Calculated properties

Formula & Symmetry & Case & Theory & Remark & Result & measured \\
\hline
ordered WSe$_{0.25}$Te$_{1.75}$ & Cm & As incorporated on the Te sublattice (As$_{\mathrm{Te}}$) (site 6 of 7), 1 out of 14 & HSE06 & doubtful & calculated largest gap near E$_{F}$ 0.834 eV; net spin magnetization integrated over the cell 0.000 μ_B; maximum local spin moment 0.000 μ_B & - \\
ordered AlP$_{0.5}$Sb$_{0.5}$ & P-4m2 & neutral vacancy on the Sb sublattice (V$_{\mathrm{Sb}}$), 32 atoms per supercell & PBE & - & calculated largest gap near E$_{F}$ 0.504 eV; calculated E$_{LUMO}$ − E$_{HOMO}$ 0.000 eV & - \\
ordered In$_{0.25}$Ga$_{0.25}$Al$_{0.5}$P & P3m1 & neutral vacancy on the Ga sublattice (V$_{\mathrm{Ga}}$), 32 atoms per supercell & r2SCAN0 & doubtful: the moment doesn't fit the electron count, so bands are partly filled on this k-mesh & calculated largest gap near E$_{F}$ 1.137 eV; calculated E$_{LUMO}$ − E$_{HOMO}$ 0.000 eV; net spin magnetization integrated over the cell 2 μ_B; maximum local spin moment 0.306 μ_B & - \\
ordered Mg$_{0.5}$Zn$_{0.5}$O & P-4m2 & Cu incorporated on the Zn sublattice (Cu$_{\mathrm{Zn}}$), 1 out of 8 & PBE & - & calculated largest gap near E$_{F}$ 1.083 eV; calculated E$_{LUMO}$ − E$_{HOMO}$ 0.000 eV & Mg0.5Zn0.5O (alloy): band gap 4.5 eV (film) \\